- BaYbPBr [R3m]: r²SCAN+rVV10 average volume per atom 30 Å³ per atom
- Sc3Pt [Pnma]: DFT-r2SCAN average volume per atom 22 Å³ per atom
- AgZn2Al [R3m]: DFT-r2SCAN average volume per atom 16 Å³ per atom
- TlCuRhBr6 [C2]: r²SCAN+rVV10 average volume per atom 29 Å³ per atom
- K2NaPuBr6 [P2_1/c]: r²SCAN+U average volume per atom 34 Å³ per atom
- La2IrPdZn [P4/nmm]: DFT-r2SCAN average volume per atom 24 Å³ per atom
- SrCoAs2 [P4/nmm]: DFT-r2SCAN average volume per atom 21 Å³ per atom
- LaRh2Zn9 [I4_1/amd]: DFT-r2SCAN average volume per atom 16 Å³ per atom
- Ag4Au5 [I4/mmm]: DFT-r2SCAN average volume per atom 17 Å³ per atom
- Cu3InTe4 [P-4m2]: r²SCAN+rVV10 average volume per atom 27 Å³ per atom
- Ti6ZnAl5 [Cmmm]: DFT-r2SCAN average volume per atom 16 Å³ per atom
- ZrS2 [P63mc]: r²SCAN+rVV10 average volume per atom 23 Å³ per atom
- La2Cu2Zn [Cmmm]: DFT-r2SCAN average volume per atom 23 Å³ per atom
- K2UO2Se2 [C2/m]: DFT-r2SCAN average volume per atom 25 Å³ per atom
- TiWCo4 [F-43m]: DFT-r2SCAN average volume per atom 12 Å³ per atom
- NdCo9Ga4 [I4/mcm]: DFT-r2SCAN average volume per atom 13 Å³ per atom
- CaY2ScSe4 [P2/m]: DFT-r2SCAN average volume per atom 23 Å³ per atom
- Sr2Pd2Sn [Fdd2]: DFT-r2SCAN average volume per atom 26 Å³ per atom
- Ba12PdPt5 [C2/m]: r²SCAN+rVV10 average volume per atom 45 Å³ per atom
- BaCrTeO6 [C2]: DFT-r2SCAN average volume per atom 15 Å³ per atom
- Hf4Zr2In3C3 [C2/c]: DFT-r2SCAN average volume per atom 18 Å³ per atom
- Rb2TlCd2F7 [I4/mmm]: DFT-r2SCAN average volume per atom 18 Å³ per atom
- (NH4)2PtI6 [Fm-3m]: r²SCAN+rVV10 average volume per atom 20 Å³ per atom
- Ce6Ru2Pb [C2/m]: DFT-r2SCAN average volume per atom 26 Å³ per atom